First-principles data

formula  space group  theory  magnetization M [Bohr magnetons per atom]
CsFeO2  Fd-3m  DFT-HSE06  0.00
Cu3BiCs2F11  Cm, monoclinic  DFT-HSE06  0.00